When Fe6CoPt (R-3m) is calculated with r²SCAN, the bulk modulus is 196 GPa.